Calculated properties

r²SCAN molecular dynamics run on F-modified Al(111) (7.3 F nm⁻² added to the bare surface), recoil ejection of AlF from the surface, kick along the outward normal to the group AlF as a whole with ligands that it shared with its neighbours, which has 7 Al-Al and 1 F-Al bonds to the surface and whose Al lies 4.69 Å below the highest atom, 0.83 nm² cell at 0 K, one trajectory after a recoil of 5.364 eV finished: outward normal displacement Δz of AlF at 12.7 fs = 0.59 Å, outward normal displacement Δz of AlF at 23.1 fs = 1.02 Å, outward normal displacement Δz of AlF at 37.01 fs = 1.53 Å, outward normal displacement Δz of AlF at 53.89 fs = 2.05 Å, outward normal displacement Δz of AlF at 74.13 fs = 2.56 Å, outward normal displacement Δz of AlF at 97.78 fs = 3.05 Å